Computed values

Compound; Symmetry; Case; Theory; Remark; Result
rhombohedral Mg₃In; #166; at the r2SCAN equilibrium geometry; r2SCAN + SOC; -; "specific Sharvin conductance, (0001) plane 0.570 ×10¹⁵ S/m²; specific Sharvin conductance, (101̄0) plane 0.565 ×10¹⁵ S/m²; specific Sharvin conductance, (112̄0) plane 0.567 ×10¹⁵ S/m²; specific Sharvin conductance, (101̄1) plane 0.568 ×10¹⁵ S/m²"
La2NiGa10; I4/mmm; r2SCAN structure; DFT-PBEsol; -; "specific Sharvin conductance, (001) plane 0.163 ×10¹⁵ S/m²; specific Sharvin conductance, (100) plane 0.320 ×10¹⁵ S/m²; specific Sharvin conductance, (110) plane 0.307 ×10¹⁵ S/m²; specific Sharvin conductance, (101) plane 0.318 ×10¹⁵ S/m²; specific Sharvin conductance, (111) plane 0.306 ×10¹⁵ S/m²"
L21 Ni₂ZrAl; -; at the r2SCAN equilibrium geometry; LAK; the lattice has imaginary phonons at 295 K in one or more functionals; "specific Sharvin conductance, (001) plane 0.686 ×10¹⁵ S/m²; specific Sharvin conductance, (110) plane 0.768 ×10¹⁵ S/m²; specific Sharvin conductance, (111) plane 0.828 ×10¹⁵ S/m²"
FeAl6; Cmcm; r2SCAN structure, axes b < a < c; DFT-PBEsol; -; specific Sharvin conductance, (111) plane 0.355 ×10¹⁵ S/m²
rhombohedral calcium subnitride; #166; at the r2SCAN equilibrium geometry; DFT-HSE06; without dispersion, so weakly bound layers or chains may lie too far apart; "specific Sharvin conductance, (0001) plane 0.0673 ×10¹⁵ S/m²; specific Sharvin conductance, (101̄0) plane 0.287 ×10¹⁵ S/m²; specific Sharvin conductance, (112̄0) plane 0.289 ×10¹⁵ S/m²; specific Sharvin conductance, (101̄1) plane 0.284 ×10¹⁵ S/m²"
orthorhombic LuIrSi; #62; DFT-r2SCAN optimised structure, b_0 < a_0 < c_0; DFT-r2SCAN; -; specific Sharvin conductance, (111) plane 0.254 ×10¹⁵ S/m²
orthorhombic rhodium monosilicide; #62; -; r2SCAN + SOC; not checked against measurements; "specific Sharvin conductance, (001) plane 0.236 ×10¹⁵ S/m²; specific Sharvin conductance, (100) plane 0.115 ×10¹⁵ S/m²; specific Sharvin conductance, (010) plane 0.368 ×10¹⁵ S/m²; specific Sharvin conductance, (110) plane 0.325 ×10¹⁵ S/m²; specific Sharvin conductance, (101) plane 0.175 ×10¹⁵ S/m²; specific Sharvin conductance, (011) plane 0.350 ×10¹⁵ S/m²"
tetragonal SrNi₄Sn₂; #140; at the r2SCAN equilibrium geometry; DFT-r2SCAN; -; "specific Sharvin conductance, (001) plane 0.598 ×10¹⁵ S/m²; specific Sharvin conductance, (100) plane 0.411 ×10¹⁵ S/m²; specific Sharvin conductance, (110) plane 0.407 ×10¹⁵ S/m²; specific Sharvin conductance, (101) plane 0.560 ×10¹⁵ S/m²; specific Sharvin conductance, (111) plane 0.515 ×10¹⁵ S/m²"
hexagonal Nb₅Ge₃; #193; at the r2SCAN equilibrium geometry; DFT-HSE06; -; "specific Sharvin conductance, (0001) plane 0.316 ×10¹⁵ S/m²; specific Sharvin conductance, (101̄0) plane 0.220 ×10¹⁵ S/m²; specific Sharvin conductance, (112̄0) plane 0.220 ×10¹⁵ S/m²; specific Sharvin conductance, (101̄1) plane 0.286 ×10¹⁵ S/m²"
orthorhombic NbPd₂; #71; -; DFT-r2SCAN; not checked against measurements; "specific Sharvin conductance, (111) plane 1.01 ×10¹⁵ S/m²; direction-averaged specific Sharvin conductance 0.883 ×10¹⁵ S/m²"
orthorhombic zirconium diantimonide; #58; r²SCAN meta-GGA geometry, axes labelled b, a, c from longest to shortest; DFT-r2SCAN; -; specific Sharvin conductance, (111) plane 0.0898 ×10¹⁵ S/m²
orthorhombic LuNiSi₂; #63; r2SCAN-relaxed structure, a < c < b; DFT-HSE06; -; "specific Sharvin conductance, (001) plane 0.586 ×10¹⁵ S/m²; specific Sharvin conductance, (100) plane 0.539 ×10¹⁵ S/m²; specific Sharvin conductance, (010) plane 0.415 ×10¹⁵ S/m²; specific Sharvin conductance, (110) plane 0.540 ×10¹⁵ S/m²; specific Sharvin conductance, (101) plane 0.550 ×10¹⁵ S/m²; specific Sharvin conductance, (011) plane 0.582 ×10¹⁵ S/m²"